Calculated properties

| Formula | Symmetry | System | Functional | Remark | Result |
|---|---|---|---|---|---|
| Pb2NbTiO6 | Pmm2 | - | SevenNet-0 (machine-learned potential) | - | atomic volume 13 Å^3/atom |
| Zr2AlC MAX phase(11-20) surface | - | 8.2 Å thick film | PBE | - | density of electronic states g(E) within roughly 0.2 eV on either side of the Fermi level 0.715 states/eV per atom |
| trigonal Ti2P (titanium phosphide) | P31m, no. 157 | Se incorporated on the P sublattice (site 2 of 2), sublattice concentration 1/9 | LAK | doubtful: it includes the strain energy of another functional's geometry | ΔE_sub 1.2 eV |
| 2H-WSSe | - | two-dimensional crystal, number of layers: 2 | PBE+D3(BJ) | - | hole effective mass (harmonic mean over directions) 1.062 mₑ |
| rhombohedral potassium germanium triiodide (KGeI3) | R3m, no. 160 | - | WC | - | hole effective mass (harmonic mean over directions) 0.120 mₑ |
| trigonal hafnium(IV) telluride (HfTe2) | P-3m1, no. 164 | two-dimensional crystal, 1L | PBEsol | - | density of electronic states g(E) within roughly 0.2 eV on either side of the Fermi level 0.289 states/eV per atom |
| In2GaAs3 | I-4m2 | - | vdW-DF | doubtful: it includes the strain energy of another functional's geometry | ΔHf -0.2 eV per atom |
| LaGd3O6 | Pm | neutral O vacancy (site 3 of 6), 30-atom cell | PBE | - | average outward displacement of the defect's nearest neighbors 0.048 Å; maximum host-atom displacement 0.131 Å |